Calculated properties

When Sn4Ge2SeS5 (Cm) is calculated with LDA (remark: doubtful: it includes the strain energy of another functional's geometry), the mixing energy relative to Sn2GeSe3 and Sn2GeS3 in the P3m1 structure is 1.871 meV per atom.